DFT results

At the HSE06 hybrid DFT level, Pd3Ag in Pm-3m (-2.25% biaxial strain in the (001) plane, other dimensions held) (remark: doubtful) shows a Fermi velocity averaged over the Fermi surface of 4.099 10⁵ m/s.